- LiC2HO2 in No. 2, [100] axis strained by +3%, remaining dimensions unchanged: optB86b-vdW calculated band gap 3.21 eV
- FrPtCl6 in No. 166: r²SCAN calculated band gap 0.00 eV
- TaNb2P3 in I41md: revTPSS calculated band gap 0.00 eV
- Al5P4As in No. 119: LDA calculated band gap 1.39 eV
- TaV2Ru3Co3Pt3 in No. 2: r²SCAN+rVV10 calculated band gap 0.00 eV
- NbVN in No. 129: HSE06 calculated band gap 0.00 eV
- Pb3MgS2Se2 in No. 160: PBEsol calculated band gap 0.19 eV
- SrPtGe3 in No. 42: AM05 calculated band gap 0.00 eV; vs experiment: SrPtGe3 (BaNiSn3 type, I4mm): band gap 0 eV (a metal, no gap)